Calculated properties

Calculations on Ti randomly substituted for Si in titanium monosilicide (TiSi) [Pnma] (3.1 per 100 lattice sites, i.e. 6% of the Si sublattice, ferromagnetic initialization, static lattice, directionally averaged, two-current model) with LDA + Kubo-Greenwood on PBEsol geometries (remark: spin mixing could raise it; may be somewhat high, as the method gives the perfect crystal a resistivity too; the host has few or slow carriers, so it may be off severalfold; relaxed without spin) yield an electrical resistivity in the T → 0 limit of 157 micro-ohm cm and a ratio of residual resistivity ρ0 to defect content of 50 μΩ cm per % of sites. With PBEsol + Kubo-Greenwood, we obtain for Ag randomly substituted for Ta in tantalum (Ta) [Im-3m] (3.0 defects per 100 lattice sites, static lattice, directionally averaged) an electrical resistivity in the T → 0 limit of 13.3 micro-ohm cm and a ratio of residual resistivity ρ0 to defect content of 4.4 μΩ cm per % of sites. Calculations on randomly placed Ru atoms on Ir sites in Ir [Fm-3m] (25.0 per 100 lattice sites, atoms at rest, averaged over directions) with PBEsol + Kubo-Greenwood (remark: spin-orbit coupling, which is left out, would probably raise it) yield an electrical resistivity in the T → 0 limit of 2.7 micro-ohm cm and a ratio of residual resistivity ρ0 to defect content of 0.11 μΩ cm per % of sites. Calculations on Pt randomly substituted for Mo in molybdenum (Mo) [Im-3m] (12.0 defects per 100 lattice sites, static lattice, directionally averaged) with r2SCAN + Kubo-Greenwood on PBEsol geometries yield an electrical resistivity in the T → 0 limit of 55.7 micro-ohm cm and a ratio of residual resistivity ρ0 to defect content of 4.6 μΩ cm per % of sites. With r2SCAN + Kubo-Greenwood on PBEsol geometries, we obtain for amorphous Ru48W12C40 (melt-quenched, atoms at rest) (remark: this method missed its lab check on glasses; some light atoms bonded to each other; a learned potential made the glass) a residual (temperature-independent) part of the resistivity of 168 micro-ohm cm. Calculations on antisite disorder in Al3Ti [I4/mmm] (D022 structure, long-range order parameter 0.89, where 1 is ordered and 0 random, begun with parallel moments, atoms at rest, averaged over directions, two spin channels in parallel) with r2SCAN + Kubo-Greenwood on PBEsol geometries (remark: not checked against measurements; spin mixing could raise it; this functional tends to overestimate metals' moments; relaxed without spin) yield an electrical resistivity in the T → 0 limit of 101 micro-ohm cm. Calculations on Mo randomly substituted for Ni in nickel monoaluminide (NiAl) [Pm-3m] (Ni-site fraction 12%, overall site fraction 6.1/100, no phonons, direction-averaged) with PBEsol + Kubo-Greenwood yield an electrical resistivity in the T → 0 limit of 67.2 micro-ohm cm and a ratio of residual resistivity ρ0 to defect content of 11 μΩ cm per % of sites. Calculations on randomly placed Pt atoms on Rh sites in Rh [Fm-3m] (25.0 per 100 lattice sites, atoms at rest, averaged over directions) with PBEsol + Kubo-Greenwood (remark: spin-orbit coupling, which is left out, would probably raise it) yield an electrical resistivity in the T → 0 limit of 3.9 micro-ohm cm and a ratio of residual resistivity ρ0 to defect content of 0.16 μΩ cm per % of sites.